First-principles data

[DFT (PBE)] Ti3NbAl2C2 (space group P3m1), point defect Al(C)^{0} (next to 3 Nb and 3 Ti), vs. pure elements, 32 atoms/cell (remark: doubtful: it includes the strain energy of another functional's geometry): defect formation enthalpy ΔHf = 6.98 eV
[MACE-MPA-0 (machine-learned potential)] WAl12 (space group Im-3), neutral Al vacancy, 26-atom cell, Al-rich: defect formation enthalpy ΔHf = 1.31 eV
[DFT (PBEsol)] ordered CdS0.25Se0.75 (space group P3m1), point defect S(i)^{0}, vs. pure elements, 32 atoms/cell: defect formation enthalpy ΔHf = 1.22 eV
[TPSS] Ga2AlAs3 (space group P3m1), point defect V(Ga)^{0} (site 1 of 2), vs. pure elements, 24 atoms/cell (remark: doubtful: it includes the strain energy of another functional's geometry): defect formation enthalpy ΔHf = 3.29 eV